Calculated properties

Q: What does transition-state theory on RPBE//r2SCAN+rVV10 give for the reaction O-SiPh(OMe)2* + H2O + H2O → O-SiPh(OH)(OMe)* + MeOH + H2O (co-reactant's ligand exchange; following O-H* + SiPh(OMe)3 → O-SiPh(OMe)2* + MeOH; the grafted Si is bonded to one O of the surface) on α-cristobalite SiO2(101) with 4.9 single silanols per nm² (1.63 nm² cell) (remark: r2SCAN+rVV10 missed its lab check on barriers; a higher saddle may lie on the way; the products lie above the transition state)?
A: The log10[k(100 °C)/s⁻¹], starting from the adsorbed state is -7.6, the log10[k(200 °C)/s⁻¹], starting from the adsorbed state is -3.6, the log10[k(300 °C)/s⁻¹], starting from the adsorbed state is -1.0 and the log10[k(400 °C)/s⁻¹], starting from the adsorbed state is 0.8.

Q: What does transition-state theory on r2SCAN+rVV10 give for the reaction SiHCl3(g) → SiCl3* + H* (dissociative adsorption) at two neighbouring rebonded atoms at a step's foot (bare Si and bare Si) on otherwise H-covered Si(001)-2×1 with rebonded SB steps (4.73 nm² cell) (remark: this method missed its lab check on barriers)?
A: The log10[k(800 °C)/s⁻¹], starting from the adsorbed state is 12.2 and the log10[k(1000 °C)/s⁻¹], starting from the adsorbed state is 12.2.

Q: What does transition-state theory on rev-vdW-DF2//r2SCAN+rVV10 give for the etch step (*Ge)2(*GeH)Si(OH) + H2O(g) + H2O(g) → (*Ge)(*GeH)Si(OH)2 + *GeH + H2O(g) (H2O breaking the Si-Ge back bond, with a second H2O as the proton's relay) on hydrogen-passivated Si0.5Ge0.5(100)-2×1 surface with a single H bonded to every dimer atom (at the silicon atom that originally has one 1.66 Å Si-O bond and 2.39, 2.39 and 2.46 Å Si-Ge bonds, losing the 2.39 Å bond, 1.22 nm² per cell) (remark: r2SCAN+rVV10 missed its lab check on barriers; one random arrangement of the alloy)?
A: The log base 10 of the per-second reaction rate constant of the adsorbed species at 25 °C is -9.0, the log base 10 of the per-second reaction rate constant of the adsorbed species at 250 °C is -0.5 and the log base 10 of the per-second reaction rate constant of the adsorbed species at 600 °C is 4.1.